First-principles data

Within r²SCAN, Nb3Se4 (C2/m) is found to have a maximum ρλ over the transport axes of 242 ×10⁻¹⁶ Ω m².